Q: What does r2SCAN give for Ba-site W in rhombohedral BaTiO3?
A: The Bader charge of the W atom (defect charge +4) is 3.02 e, the Bader charge of the W atom (defect charge +3) is 2.67 e and the Bader charge of the W atom (defect charge +2) is 2.20 e.